formula & space group & method & average electron effective mass [mₑ] \\
\hline
tetragonal BeCu₂I₄ & I4̄2m, tetragonal & DFT-PBEsol & 0.23 \\
orthorhombic magnesium sulfide (MgS) & Cmcm, orthorhombic & r²SCAN+rVV10 & 0.52 \\